DFT results

According to TASK, the lonsdaleite silicon(10-11) surface (H-passivated thin film, t = 13.2 Å) has an ionization energy of 4.61 eV. At the DFT-PBEsol level, niobium-site hafnium (Hf_Nb) (next to 1 C and 5 N) in ZrNbCN (P4mm, tetragonal) (dopant: Hf, 12.5%) shows a density of states within about 0.4 eV of the Fermi level of 0.342 states/eV per atom. At the DFT-HSE06 level, the Sc3CoIn(10-10) surface (P63/mmc, hexagonal) (slab thickness = 5.9 Å) shows a calculated band gap of 0.00 eV. At the DFT-r2SCAN level, a neutral Fe-on-Co antisite in FeCoSb4 (P2/m) (24-atom cell) shows a density of states within about 0.4 eV of the Fermi level of 0.361 states/eV per atom, a spin polarisation near the Fermi level of -40.42 %, a net spin moment of the cell of 5.151 μB and a largest spin moment on one atom of 1.687 μB. According to DFT-r2SCAN, neutral arsenic on the manganese site (As_Mn) in H2MnAsO5 (C2/c, monoclinic) (36 atoms per supercell, pure elements as reference) (remark: not the ground state) has a defect formation energy of 4.04 eV. At the sX-LDA level, the Pb2HgO2Cl2(010) surface (C2/m, monoclinic) (slab thickness = 5.8 Å) shows a calculated band gap of 3.18 eV. At the HSE12 level, the (10-10) surface of TiTaAl (P63/mmc) (11.8 Å film) shows a calculated band gap of 0.00 eV. At the DFT-PBEsol level, Ti2MoC3 (Pnma, orthorhombic) shows an energy of formation of -0.68 eV/atom. According to HSE06+D3(BJ), NbGeTe4 (Cmc21, orthorhombic) has a density of states within about 0.4 eV of the Fermi level of 0.351 states/eV per atom. According to DFT-PBEsol, the Sn2HgBi2(001) surface (P-1, triclinic) (slab thickness = 17.2 Å) has a work function of 4.10 eV. According to WC, the RhPt3(100) surface (I4/mmm, tetragonal) (slab thickness = 9.7 Å) has a work function of 5.58 eV. According to sX-LDA, the MgHgI2(11-20) surface (R-3m, rhombohedral) (slab thickness = 12.3 Å) has a calculated smallest direct gap of 1.373 eV. According to DFT (LDA), gallium-site lead (Pb_Ga) (next to 2 As and 2 Se) in AgGa3As2Se2 (P-4m2, tetragonal) (sublattice concentration 1/12) (remark: doubtful: it includes the strain energy of another functional's geometry) has a substitution energy of 1.40 eV. At the DFT-HSE06 level, CaPt3Si (I4mm, tetragonal) shows a volume of 17.8 Å³/atom. At the PET-MAD-S 1.6 (machine-learned potential) level, the (100) surface of Cd4HgS5 (Imm2) (8.3 Å film) shows a surface energy of 0.40 J/m2. At the DFT-r2SCAN level, a (110)-oriented surface of sodium tetrafluoroaluminate (NaAlF4) (Cmcm, orthorhombic) (slab thickness = 10.6 Å) shows a mean distance to the nearest neighbour of 1.852 Å, a distance between the film's outermost nuclei of 9.940 Å and a shortest distance between two atoms of 1.723 Å. At the PET-MAD-S 1.6+D3(BJ) (machine-learned potential) level, a neutral bismuth-site vacancy (V_Bi) (site 1 of 5) in Bi5SbTe9 (P3m1, trigonal) (45 atoms per supercell, pure elements as reference) shows a defect formation energy of 2.24 eV. According to DFT-r2SCAN, V2Pd5 (C2/c) has a density of states within about 0.4 eV of the Fermi level of 0.884 states/eV per atom, a spin polarisation near the Fermi level of 29.66 % and a largest spin moment on one atom of 1.425 μB. According to vdW-DF3-opt2, LaYFe2CGe2 (Cm, monoclinic) has a volume of 16.9 Å³/atom. According to DFT-HSE06, Cd substituting for Cu in theta-Al2Cu (I4/mcm) (6.25% Cd) has a density of states within about 0.4 eV of the Fermi level of 0.287 states/eV per atom. According to DFT-PBEsol, TiGeO4 (I41/a, tetragonal) has a volume of 9.4 Å³/atom. According to MS-B86bl, the AuNiSb(110) surface (F-43m, cubic) (slab thickness = 6.4 Å) (remark: doubtful) has a density of states within about 0.2 eV of the Fermi level of 0.564 states/eV per atom. At the DFT-HSE06 level, neutral titanium on the hafnium site (Ti_Hf) (site 2 of 3) in Hf5TiC2N4 (P-3m1, trigonal) (36 atoms per supercell) shows a density of states within about 0.4 eV of the Fermi level of 0.226 states/eV per atom. According to DFT-HSE06, Sc6RuIr4 (Immm) has a calculated band gap of 0.00 eV.